orthorhombic SrZnInGa<sub>2</sub> (space group Imm2, orthorhombic)
functional: HISS
average DOS within approximately ±0.2 eV of the Fermi level: 0.202 states/eV per atom

hexagonal LiSrP (space group P-6m2, hexagonal)
functional: sX-LDA
calculated VBM–CBM gap: 1.09 eV